Calculations on the Si_3≡Si• defect near the interface of SiO2 on Si-strained Si0.75Ge0.25(001) (0.8 Å into the Si0.75Ge0.25 from interface 2, total charge +1, reaction: Si-H → H in one of that atom's back bonds) with HSE06 hybrid DFT (remark: one path at one site in one model; the products have a lower arrangement; this method missed its lab check) yield an E_final (ref. neutral passivated site + h⁺ at the Si0.75Ge0.25 VBM) of 1.67 eV.